Calculated properties

[HSE12] ordered W0.4Mo0.6N (P-6m2), P substituting for N (P_{N}) (site 1 of 3), with 20% phosphorus: density of states within about 0.4 eV of the Fermi level = 0.420 states/eV per atom
[r2SCAN+D3(BJ)] 4Ha-tantalum diselenide, Ga substituting for Ta (Ga_{Ta}) (site 1 of 3), with 25% gallium: density of states within about 0.4 eV of the Fermi level = 0.621 states/eV per atom
[DFT (PBEsol)] Sc5Bi3SbTe (Cm): density of states within about 0.4 eV of the Fermi level = 0.349 states/eV per atom, energy of mixing from Sc5Bi4Te and Sc5Sb4Te in the I4/m structure = 0.847 meV/atom
[DFT (PBEsol)] LaRh6Ge3As (P-6m2), Zn substituting for Ge (Zn_{Ge}), sublattice concentration 1/9: density of states within about 0.4 eV of the Fermi level = 0.408 states/eV per atom
[vdW-DF-cx] Y4ZrN5 (I4/m): density of states within about 0.4 eV of the Fermi level = 0.148 states/eV per atom
[DFT (r2SCAN)] La6YS8 (I4/mmm), neutral Y antisite on the La site (Y_{La}), supercell of 30 atoms: density of states within about 0.4 eV of the Fermi level = 0.452 states/eV per atom
[BEEF-vdW] V5Co (Cmmm): density of states within about 0.4 eV of the Fermi level = 1.173 states/eV per atom
[DFT (PBEsol)] Ti5Pt3 (Cmmm), neutral Pt vacancy (V_{Pt}) (next to 4 Pt and 8 Ti), supercell of 32 atoms: density of states within about 0.4 eV of the Fermi level = 1.353 states/eV per atom